Computed values

neutral V atom interacting with a neutral Sr atom in vacuum, spin-polarized (unrestricted), lowest state found by scalar-relativistic r²SCAN => net unpaired electron count at an internuclear distance of 0.6 Å 1, net unpaired electron count at an internuclear distance of 0.7 Å 1, net unpaired electron count at an internuclear distance of 0.8 Å 1, net unpaired electron count at an internuclear distance of 0.9 Å 1, net unpaired electron count at an internuclear distance of 1 Å 3, net unpaired electron count at an internuclear distance of 1.1 Å 3
neutral Cu atom interacting with a neutral Pd atom in vacuum, spin-polarized (unrestricted), lowest state found by scalar-relativistic r²SCAN => net unpaired electron count at an internuclear distance of 2.2 Å 1